First-principles data

At the HSE06 ΔSCF on r²SCAN+rVV10 geometries level, a surface Ga atom (bonded to 4 O, and to Cl of the adsorbate; 1.0 Å below the adsorbate-free surface's top heavy atom) beside the adsorbed product of the step O-H* + TiCl4 → O-TiCl3* + HCl on amorphous InGaZnO4 with 6.9 OH per nm² (coverage 0.86 per nm²) (remark: its lab check passed, but had no case like this; one small patch, and a learned potential made the glass; the surface is metastable, as it has a lower form; the product may have lower forms) shows a gallium 2p3/2 core-electron binding energy shift (ΔCEBE) from the same level in the substrate of 0.62 eV.

According to optB88-vdW//rev-vdW-DF2, Co(CH3CH(CH3)NC(CH3)NC(CH3)CH3)(iPr-amd) adsorbed on Co/Si-terminated CoSi(100) (iPr-amd: N,N'-diisopropylacetamidinate) (remark: the same calculation in rev-vdW-DF2 missed its lab check; some starts fell apart, so it may be short-lived) has a ΔE$_f$ [Co(s), CH$_4$(g), NH$_3$(g), H$_2$(g) reference] of 11.12 eV.

According to scalar-relativistic CCSD(T), an isolated pair of neutral Na and Mg atoms (lowest electronic state found, relative to the separate atoms) (remark: not checked against measurements) has an interatomic potential energy U(r) at r = 2.4 Å of 0.714 eV, an interatomic potential energy U(r) at r = 2.6 Å of 0.340 eV, an interatomic potential energy U(r) at r = 2.8 Å of 0.119 eV and an interatomic potential energy U(r) at r = 3 Å of 0.000 eV.

At the r²SCAN+rVV10 level, Ag_5 cluster adsorbed on Ag(111) (adsorbed without reacting with the surface) (remark: this method missed its lab check) shows an energy of the heaped or upright form less the flat-lying form of 0.38 eV.

According to r²SCAN+rVV10, O-covered Cu(111) at a coverage of 18.2 O atoms/nm², starting from the clean surface (simulation cell with a 0.66 nm² cross-section parallel to the surface) (remark: a rebuilt layer, which a real surface needn't reach; r2SCAN+rVV10's magnetism here may be an artefact) has a mean q$_{Bader}$(Cu) before modification, lifted surface Cu bonded to 2 added O atoms of -0.03 e, a mean q$_{Bader}$(Cu) after modification, lifted surface Cu bonded to 2 added O atoms of 0.67 e, a ⟨d_Cu–Cu⟩ of intact back bonds prior to surface modification (lifted surface Cu bearing 2 added O) of 2.518 Å and an average length of the intact Cu–Cu back bonds after surface modification, for a lifted surface Cu bonded to 2 added O of 2.730 Å.

At the rev-vdW-DF2 level, Rh(hfac) adsorbed on Rh(111) (hfac: hexafluoroacetylacetonate) shows a shortest adsorbate-surface Rh-Rh bond length of 2.42 Å, a shortest O-Rh distance (adsorbate O, surface Rh) of 2.12 Å, a shortest C-Rh distance (adsorbate C, surface Rh) of 2.09 Å, a longest O-C bond length in the adsorbate of 1.37 Å, a r$_{max}$(C–C), adsorbate-internal bonds of 1.55 Å and a d(Rh–O) in the adsorbate of 2.02 Å.

At the HSE06 level, a stack of nitrided SiO2 on Si0.75Ge0.25(110) strained to Si (interface 2) (remark: one small model of the interface; this method missed its lab check) shows a VBO (VBM of Si$_{0.75}$Ge$_{0.25}$ minus VBM of amorphous SiO$_2$) of 3.90 eV and a conduction band offset (CBO) of amorphous SiO$_2$ relative to Si$_{0.75}$Ge$_{0.25}$, positive if the amorphous SiO$_2$ CBM is higher of 2.68 eV.

According to GGA-PBEsol, diffusion of the Sc vacancy along the Σ5 (310)[001] symmetric tilt grain boundary in L12 Al3Sc (remark: not checked against measurements) has a migration barrier E$_m$, [001] direction of 1.47 eV, a migration barrier E$_m$, [1-30] direction of 3.52 eV, a minimum migration barrier over directions, relative to the bulk value of -2.05 eV and a migration barrier in the easiest direction minus the bulk's, plus the segregation energy of -2.57 eV.

At the HSE06 on r²SCAN geometries level, a Zn atom (neighbours O at 1.87, 1.91 and 1.96 Å; nearest metal Ga at 3.02 Å; 2.51 Å from the defect) at an O vacancy holding one H (charge 0; as H on metal; the missing O was bonded to 2 Ga and 1 Zn; nearest metals Ga at 1.9 Å, Zn at 2.5 Å, Ga at 2.7 Å, Zn at 3.1 Å and Zn at 3.2 Å) in amorphous In-Ga-Zn oxide (In:Ga:Zn = 1:1:2) (remark: not checked against measurements; a learned potential made the glass; the isotropic part lacks core polarization; this form is never the stable one in HSE06) shows an isotropic ⁶⁷Zn hyperfine coupling constant of 22.1 MHz, a smallest-magnitude principal value of the ⁶⁷Zn hyperfine tensor of 18.9 MHz, a principal ⁶⁷Zn hyperfine coupling constant of intermediate magnitude of 20.3 MHz and a principal ⁶⁷Zn hyperfine coupling constant of largest magnitude of 27.1 MHz.

According to ωB97M-V//ωB97X-D3(BJ), the homogeneous gas reaction in which MoO$_2$F$_2$ and AlH$_3$ swap ligands to yield MoH(O)$_2$F and AlH$_2$F (remark: not checked against measurements) has a 298 K enthalpy of the transition structure for elementary step 2 of 2 on the singlet PES relative to infinitely separated reactants of -101.4 kJ mol⁻¹.

According to HSE06, Zr on Mo's site in 2H-MoS2 (space group P63/mmc) has a ZPL position for hole capture by a center of charge -2 of 0.73 eV, a structural relaxation energy after a defect of charge -2 captures a hole of 0.02 eV, a luminescence band maximum for radiative capture of a hole by the defect with charge -2 of 0.71 eV and a photoluminescence linewidth at 300 K for recombination of a valence-band hole with the defect in charge state -2 of 0.07 eV.

According to HSE06 on r²SCAN+rVV10 geometries, a freestanding ZrO$_2$ membrane with (001) faces and 6 cation layers, derived from the monoclinic P21/c polymorph (bare slab subjected to a biaxial strain of -1.5%) (remark: not checked against measurements) has a surface energy γ (mean of both faces, relative to the equally strained crystal) of 1.42 J m⁻², an energy with respect to strain-free monoclinic bulk (P21/c) of 398.8 meV per cation, an E$_{rel}$ of the parent bulk at equal strain (ref. unstrained bulk m-phase, P21/c) of 14.9 meV per cation and a magnitude of the vacuum-level offset between the two faces of 0.00 eV.

According to RPBE//rev-vdW-DF2, the decomposition of surface-bound HCN to surface-bound CN and hydrogen adatom on Ru(0001) (remark: not checked against measurements) has a reaction energy with each species adsorbed separately of -0.16 eV.

At the scalar-relativistic CCSD(T) level, an isolated pair of neutral Mg and Mn atoms (lowest electronic state found, relative to the separate atoms) (remark: not checked against measurements) shows an interatomic potential energy U(r) at r = 0.45 Å of 843.1 eV, an interatomic potential energy U(r) at r = 0.5 Å of 617.8 eV, an interatomic potential energy U(r) at r = 0.6 Å of 359.4 eV, an interatomic potential energy U(r) at r = 0.7 Å of 227.2 eV, an interatomic potential energy U(r) at r = 0.9 Å of 97.00 eV and an interatomic potential energy U(r) at r = 1 Å of 62.75 eV.

According to r²SCAN-D4//ωB97X-D3(BJ), gaseous ZrF(NMe2)2 (name: bis(dimethylamido)fluorozirconium) (remark: not checked against measurements) has an ionisation energy (vertical) of 5.90 eV, an adiabatic ionisation potential (AIP) of 5.84 eV, an EA_vert of 0.13 eV, an electron affinity E(optimized neutral) − E(optimized anion) of 0.20 eV and an anion vertical detachment energy of 0.19 eV.

At the HSE06 (partly with r²SCAN force constants) + T-matrix and Boltzmann transport level, Sr$_{\mathrm{Al}}$ in AlN (aluminum nitride) (defect charge -1, concentration 1e20 cm⁻³, carrier-phonon scattering not included) (remark: the same calculation in r2SCAN missed its lab check on dopants that give free carriers; the defect's scattering is probably a little low) shows an avg. phonon-defect relaxation rate 1/τ$_{def}$ (f = 2 THz) of 5.4 ns⁻¹, an avg. phonon-defect relaxation rate 1/τ$_{def}$ (f = 3 THz) of 430 ns⁻¹, an avg. phonon-defect relaxation rate 1/τ$_{def}$ (f = 4 THz) of 190 ns⁻¹, an avg. phonon-defect relaxation rate 1/τ$_{def}$ (f = 6 THz) of 100 ns⁻¹, an avg. phonon-defect relaxation rate 1/τ$_{def}$ (f = 8 THz) of 120 ns⁻¹ and an avg. phonon-defect relaxation rate 1/τ$_{def}$ (f = 12 THz) of 110 ns⁻¹.